DFT results

Calculations on the reaction Rh(CH2CHCH2)3* + H* → Rh(CH2CHCH2)2* + CH3CHCH2* on Al/Rh-terminated RhAl(110) with optB88-vdW//rev-vdW-DF2 (remark: the same calculation in rev-vdW-DF2 missed its lab check; the saddle is only one stage's, and another may be higher; DFT didn't follow the whole path) yield an activation barrier from the separately adsorbed reactants of 0.74 eV. With optB88-vdW//rev-vdW-DF2, we obtain for the reaction Ru(Me-amd)2(CO)2* + O* → Ru(Me-amd)2(CO)* + CO2* on Ru(0001) (Me-amd: N,N'-dimethylacetamidinate) (remark: the same calculation in rev-vdW-DF2 missed its lab check; only an estimate, as no saddle converged) an activation barrier from the separately adsorbed reactants of 1.11 eV.